DFT results

Compound  System  Theory  Remark  Result
an adlayer of NO on Al-terminated NiAl(100)  1.0 nm² cell  r2SCAN+rVV10//rev-vdW-DF2  not checked against measurements; at best metastable in rev-vdW-DF2; lies above a mixture of thinner and denser layers in rev-vdW-DF2  E$_{ads}$ per adsorbate at 10.0 nm⁻² (average, negative = bound) -3.58 eV
an adlayer of vtms on Al/Cu-terminated η2-CuAl(001) (axes b < c < a)  1.48 nm² cell, vtms: vinyltrimethylsilane, SiC5H12  optB88-vdW//rev-vdW-DF2  not checked against measurements; a forced packing, past saturation  E$_{ads}$ per adsorbate at 4.1 nm⁻² (average, negative = bound) -0.21 eV
an adlayer of NO on Al-terminated Ni2Al3(10-11)  1.21 nm² cell  r2SCAN+rVV10//rev-vdW-DF2  not checked against measurements; at best metastable in rev-vdW-DF2; lies above a mixture of thinner and denser layers in rev-vdW-DF2; may be too high, as it was run without spin  E$_{ads}$ per adsorbate at 8.3 nm⁻² (average, negative = bound) -3.85 eV
adlayer of chd on Ir(100)  1.86 nm² cell, chd: 1,3-cyclohexadiene  RPBE//rev-vdW-DF2  not checked against measurements; a forced packing, past saturation  E$_{ads}$ per adsorbate at 3.2 nm⁻² (average, negative = bound) -0.45 eV; E$_{ads}$ per adsorbate at 4.3 nm⁻² (average, negative = bound) 0.48 eV
NO adsorbed on the θ-phase CuAl$_{2}$ (101) surface, Al/Cu-terminated  simulation cell of 1.41 nm² in the surface plane  optB88-vdW//rev-vdW-DF2  not checked against measurements; the surface itself rearranges  E$_{ads}$ per adsorbate at 4.3 nm⁻² (average, negative = bound) -3.06 eV; E$_{ads}$ per adsorbate at 5.7 nm⁻² (average, negative = bound) -2.96 eV
adsorbed CO on the (100) surface of rhodium  simulation cell of 1.16 nm² in the surface plane  RPBE//rev-vdW-DF2  a forced packing, past saturation; lies above a mixture of thinner and denser layers in rev-vdW-DF2  E$_{ads}$ per adsorbate at 14.6 nm⁻² (average, negative = bound) -0.88 eV
adlayer of chd on Al/Ru-terminated RuAl(110)  1.01 nm² cell, chd: 1,3-cyclohexadiene  rev-vdW-DF2  not checked against measurements  E$_{ads}$ per adsorbate at 1.0 nm⁻² (average, negative = bound) -2.12 eV; E$_{ads}$ per adsorbate at 2.0 nm⁻² (average, negative = bound) -2.17 eV; E$_{ads}$ per adsorbate at 3.0 nm⁻² (average, negative = bound) -1.76 eV; E$_{ads}$ per adsorbate at 3.9 nm⁻² (average, negative = bound) -1.33 eV
adsorbed MoO$_{3}$ on the (321) surface of molybdenum  simulation cell of 1.11 nm² in the surface plane  optB88-vdW//rev-vdW-DF2  not checked against measurements  E$_{ads}$ per adsorbate at 0.9 nm⁻² (average, negative = bound) -7.35 eV; E$_{ads}$ per adsorbate at 3.6 nm⁻² (average, negative = bound) -7.41 eV; E$_{ads}$ per adsorbate at 7.2 nm⁻² (average, negative = bound) -5.72 eV; E$_{ads}$ per adsorbate at 8.1 nm⁻² (average, negative = bound) -5.40 eV